DD-PBE0 on HSE06 geometries gives a nitrogen–fluorine defect pair (N(O)–F(O)) in monoclinic InGaZnO4 (IGZO) (space group P2/m) (Ga and Zn ordered in rows, charge +1, spin 1/2, on the O site with 2 Ga and 2 Zn at a mean 2.03 Å and the O site with 3 In and 1 Zn at a mean 2.12 Å, about Cs symmetry, nucleus: Zn with 3 O at 1.94 to 2.15 Å, 1 N at 1.95 Å and 1 F at 2.20 Å, 1.95 Å from the atom with the most spin) an eQV_zz/h (⁶⁷Zn) of 29.2 MHz and a local spin population from Voronoi analysis of 0.005 electrons.